When C on O's site next to a vacancy of O in HfO2 in Pca21 (charge +3, spin 1/2, on the O site with 3 Hf at a mean 2.10 Å and the O site with 4 Hf at a mean 2.18 Å, about C1 symmetry, nucleus: Hf with 6 O at 2.02 to 2.18 Å, 2.99 Å from the atom with the most spin) is calculated with DD-PBE0 on HSE06 geometries (remark: the electron may be partly the host's own; the isotropic part lacks core polarization), the isotropic component of the ¹⁷⁷Hf hyperfine tensor is 12.2 MHz and the axial part (A∥ − A_iso)/2 of the ¹⁷⁷Hf hyperfine tensor is 2.60 MHz.